Simulation summary

Calculations on the aqueous equilibrium [Ni(H2O)6]²⁺ + C2H3N ⇌ [Ni(C2H3N)(H2O)5]²⁺ + H2O (ligand, in any protonation state: acetonitrile) with r²SCAN-D4/SMD//B3LYP-D4 with no outer waters (remark: the same calculation in ωB97M-V/SMD missed its lab check; the method's mean absolute error on like measurements is 8.8 log units) yield a log₁₀ K_bind (25 °C) of 0.9.